Simulation summary

CGeSi3 (space group Imm2) by HSE06 hybrid DFT → calculated E_g 0.0 eV
CsCl-type CsBr, biaxial ε_∥ = -2.4%, (110) plane by TPSS → calculated E_g 4.7 eV; vs expt.: unstrained CsBr (Pm-3m): band gap 7.3 eV
Pd3Cu5Ni (space group Imm2) by WC → calculated E_g 0.0 eV
FeCoAs (space group P4/nmm) by SCAN → calculated E_g 0.0 eV
Rh8V (space group I4/mmm), P = 6 GPa by HSE06 hybrid DFT → calculated E_g 0.0 eV
In2Ni4Au3 (space group C2/m), biaxial ε_∥ = -2%, (001) plane by HSE06 hybrid DFT → calculated E_g 0.0 eV
IrMo3Ta4 (space group Pmmm), biaxial ε_∥ = +0.8%, (001) plane by OFR2 → calculated E_g 0.0 eV
Ag2KPCl6 (space group R3) by TASK → calculated E_g 3.4 eV